Crystal & Space group & System & Method & E$_{vac}$ − E$_F$ [eV] \\
\hline
Cd6In & P4/mmm & (112) surface & r²SCAN & 4.0 \\
Fe4Ni3 & P-1 & (02-1) surface & r²SCAN & 4.9 \\
HgIn6Te4 & P-1 & (11-1) surface & r2SCAN+rVV10 & 4.5 \\
half-Heusler MgPdSb (110) surface & F$\bar{4}$3m & - & r²SCAN & 4.5 \\